First-principles data

When the nearest metal to an H on metal at an O vacancy holding one H (charge -1; with two electrons trapped on metals) in non-crystalline InGaZnO4 is calculated with LAK ΔSCF on r2SCAN geometries (remark: not checked against measurements; a learned potential made the glass; without the cell's charged background, about 0.2 eV higher per unit of positive charge; most sites may ionize in a larger cell; some sites aren't minima in HSE06; some sites include a lasting rearrangement of the glass; most sites are probably less stable than at charge +1), the core-level Ga 2p binding-energy shift (relative to its element's mean in the defect-free film, mean over 24 sites where that is Ga) is -0.20 eV, the core-level Ga 2p binding-energy shift (relative to its element's mean in the defect-free film, lowest of 24 sites where that is Ga) is -0.67 eV, the core-level Ga 2p binding-energy shift (relative to its element's mean in the defect-free film, highest of 24 sites where that is Ga) is 0.26 eV, the core-level Ga 2p binding-energy shift (relative to its element's mean in the defect-free film, mean over the 13 sites where it's bonded to 3 O and 1 H) is -0.17 eV and the core-level Ga 2p binding-energy shift (relative to its element's mean in the defect-free film, mean over the 10 sites where it's bonded to 4 O and 1 H) is -0.21 eV. We ran LAK ΔSCF on r2SCAN geometries on a Ga atom (with a share of the trapped electrons; neighbours O at 1.86, 1.87 and 2.05 Å; nearest metal Zn at 2.40 Å; 2.12 Å from the defect) at an O vacancy with one H 2.5 Å away (charge -1; as H on metal; the missing O was bonded to 2 Ga and 2 Zn; the metals nearest to the vacant site are Zn at 1.6 Å, Ga at 2.1 Å, Ga at 2.2 Å, Zn at 2.4 Å and Ga at 3.6 Å) in amorphous GaZnO_x (Ga/Zn = 2/1) (remark: not checked against measurements; a learned potential made the glass; metals trap two of the electrons; without the cell's charged background, about 0.2 eV higher per unit of positive charge) and found that its core-level Ga 2p binding-energy shift (relative to its element's mean in the defect-free film) is -0.97 eV. When a Ga atom (with a share of the trapped electrons; neighbours O at 1.89, 1.93 and 1.98 Å; nearest metal Ga at 2.54 Å; 1.55 Å from the defect) at an O vacancy (charge 0; the missing O was bonded to 2 Ga and 1 Zn; nearest metals Ga at 1.5 Å, Ga at 1.7 Å, Zn at 2.5 Å, Ga at 3.5 Å and Ga at 3.8 Å) in amorphous GaZnO_x (Ga/Zn = 1/1) is calculated with LAK ΔSCF on r2SCAN geometries (remark: not checked against measurements; a learned potential made the glass), the core-level Ga 2p binding-energy shift (relative to its element's mean in the defect-free film) is 0.07 eV. We ran r2SCAN ΔSCF on HSE06 geometries on a Ga atom (bonded to 4 O at 1.89 to 2.01 Å and 1 F at 1.95 Å; bonded to the added F; 1.1 Å into the amorphous In3GaZn2O8 from the interface) at an O vacancy with added 2 F (charge 0; 0.7 Å into the amorphous In3GaZn2O8 from the interface) in a stack of a-Al2O3-coated a-In3GaZn2O8 (remark: atoms' shifts narrowly missed their lab check; one small model of the interface) and found that its core-level Ga 2p binding-energy shift (relative to the same atom without the defect) is 0.33 eV.